compound	space group	theory	remark	energy relative to the composition-weighted average of Cs2AgInCl6 and K2AgInCl6 in their Fm-3m forms [meV/atom]
InAgKCsCl6	F-43m	PBE	doubtful: it includes the strain energy of another functional's geometry	1.166